Pt<sub>5</sub>GaP in P4/mmm, #123, uniaxially strained by -4.5% along [110]
functional: r²SCAN
remark: without LO-TO splitting
highest zone-center phonon frequency: 369 cm-1

Cd<sub>4</sub>BeTe<sub>5</sub> in R3m, #160, +2% axial strain along [0001] at fixed cross-section
functional: HSE
calculated smallest direct gap: 1.602 eV